Computed values

Al$_{8}$PAs$_{3}$Sb$_{4}$ in #6, neutral Va$_\text{Al}$ center (site 5 of 8), pure-element reservoirs, 32-atom supercell
functional: HSE06
remark: doubtful: it includes the strain energy of another functional's geometry
E$_{form}$: 3.12 eV

Si$_{9}$C in #82, neutral H$_\text{i}$ center, 30-atom cell, Si-rich growth conditions
functional: LAK
remark: doubtful: it includes the strain energy of another functional's geometry
E$_{form}$: 2.01 eV

BiInSb$_{2}$Te$_{6}$ in #1, neutral Va$_\text{Sb}$ center (site 2 of 2), pure-element reservoirs, 30-atom supercell
functional: rVV10
E$_{form}$: 1.87 eV

Tl$_{2}$InBiBr$_{6}$ in #146, neutral O$_\text{i}$ center, pure-element reservoirs, 30-atom supercell
functional: WC
remark: doubtful: it includes the strain energy of another functional's geometry
E$_{form}$: -0.95 eV

LaPt$_{2}$Zn$_{4}$ in #136, neutral Va$_\text{Zn}$ center, pure-element reservoirs, 28-atom supercell
functional: HSE06
remark: doubtful: it includes the strain energy of another functional's geometry
E$_{form}$: 1.42 eV

TiMoS$_{2}$Se$_{2}$ in #156, neutral Va$_\text{Ti}$ center, pure-element reservoirs, 24-atom supercell
functional: r2SCAN
remark: doubtful: it includes the strain energy of another functional's geometry
E$_{form}$: 4.60 eV

Ti$_{2}$NbRh$_{3}$ in #123, neutral Rh$_\text{Ti}$ center, pure-element reservoirs, 24-atom supercell
functional: HSE06
remark: doubtful: it includes the strain energy of another functional's geometry
E$_{form}$: 0.89 eV

Ca3Mg3In8 in C2/m, neutral Ca interstitial, 28-atom cell, from the pure elements
functional: PBEsol
E$_{form}$: 1.43 eV

Ca2Pd4Ge3Si in P-4m2, neutral Ge-on-Ca antisite, 30-atom cell, from the pure elements
functional: r2SCAN
E$_{form}$: 3.55 eV

SnSi$_{3}$C$_{2}$Ge$_{2}$ in #5, neutral Va$_\text{Ge}$ center, pure-element reservoirs, 32-atom supercell
functional: r2SCAN+D3(BJ)+SOC
remark: doubtful: it includes the strain energy of another functional's geometry
E$_{form}$: 2.45 eV

Ti$_{5}$Ge$_{2}$Si in #69, neutral Ti$_\text{Ge}$ center, pure-element reservoirs, 32-atom supercell
functional: r2SCAN
E$_{form}$: 2.37 eV

Cu2SnBr6, neutral Cu-on-Sn antisite in a sheet, 36-atom cell, from the pure elements
functional: PBEsol
E$_{form}$: 2.51 eV

Cu3VSe2Te2 in Cmm2, neutral Cu-on-Te antisite, 32-atom cell, from the pure elements
functional: PET-OMat-S (machine-learned potential)
E$_{form}$: 2.75 eV

Ti$_{2}$PtNiSi$_{2}$ in #160, neutral Pt$_\text{Ti}$ center (10-fold site), pure-element reservoirs, 24-atom supercell
functional: LAK
remark: doubtful: it includes the strain energy of another functional's geometry
E$_{form}$: 3.74 eV

PtNiAl$_{3}$ in #156, neutral Va$_\text{Al}$ center (site 6 of 9), pure-element reservoirs, 45-atom supercell
functional: PET-OMat-S (machine-learned potential)
E$_{form}$: 2.40 eV

NbMo$_{5}$PtAg in #25, neutral Mo$_\text{Nb}$ center, pure-element reservoirs, 32-atom supercell
functional: r2SCAN
E$_{form}$: 0.41 eV

Sc6InGa in P4/mmm, neutral Sc vacancy (next to 4 In and 8 Sc), 32-atom cell, from the pure elements
functional: r2SCAN+SOC
E$_{form}$: 1.38 eV

WVS2Se2 in P3m1, neutral S vacancy (site 3 of 4), 36-atom cell, from the pure elements
functional: MACE-MPA-0 (machine-learned potential)
remark: doubtful: it includes the strain energy of another functional's geometry
E$_{form}$: 1.32 eV

YZr2Pd9 in P4/mmm, neutral Pd vacancy (site 2 of 4), 24-atom cell, from the pure elements
functional: PBEsol
E$_{form}$: 2.39 eV

MgPt$_{5}$Sn in #123, neutral Pt$_\text{Mg}$ center, pure-element reservoirs, 28-atom supercell
functional: TM
remark: doubtful: it includes the strain energy of another functional's geometry
E$_{form}$: 2.19 eV

KBaHgSb in #216, neutral Va$_\text{Ba}$ center, pure-element reservoirs, 32-atom supercell
functional: PBEsol+D3
E$_{form}$: 3.77 eV

SnPt$_{2}$S$_{2}$Se$_{4}$ in #156, neutral Va$_\text{S}$ center (next to 3 Sn), pure-element reservoirs, 36-atom supercell
functional: r2SCAN+D3(BJ)-ATM
remark: doubtful: it includes the strain energy of another functional's geometry
E$_{form}$: 1.95 eV

La$_{2}$YIn$_{3}$Te$_{6}$ in #12, neutral Te$_\text{In}$ center (site 1 of 2), pure-element reservoirs, 36-atom supercell
functional: PBEsol
E$_{form}$: 0.98 eV

La$_{2}$BiSbTe$_{2}$ in #115, neutral Bi$_\text{Te}$ center, pure-element reservoirs, 24-atom supercell
functional: MACE-MPA-0 (machine-learned potential)
E$_{form}$: 1.77 eV